Calculated properties

α-quartz SiO2 [P3_221], substitutional B impurity at the Si site complexed with a substitutional P impurity at the Si site (B_Si–P_Si), charge +1, spin 1/2, about C1 symmetry, nucleus: O with 2 Si at 1.59 to 1.62 Å, 2.64 Å from the atom with the most spin / DFT-HSE06 / smallest-magnitude principal value of the ¹⁷O hyperfine tensor: 2.66 MHz / ¹⁷O A-tensor eigenvalue of intermediate magnitude: 2.74 MHz / largest-magnitude principal value of the ¹⁷O hyperfine tensor: -14.2 MHz / core correction A1c to the ¹⁷O Fermi-contact hyperfine coupling: 4.55 MHz
baddeleyite-type HfO2, substitutional Cu impurity at the Hf site (Cu_Hf), charge -1, spin 1, about C1 symmetry, nucleus: O with 1 Cu at 1.95 Å and 2 Hf at 2.05 to 2.06 Å, 1.95 Å from the atom with the most spin / DFT-HSE06 (remark: the ground state is unsure) / smallest-magnitude principal value of the ¹⁷O hyperfine tensor: -4.46 MHz / ¹⁷O A-tensor eigenvalue of intermediate magnitude: -5.44 MHz / largest-magnitude principal value of the ¹⁷O hyperfine tensor: -79.6 MHz / core correction A1c to the ¹⁷O Fermi-contact hyperfine coupling: 20.8 MHz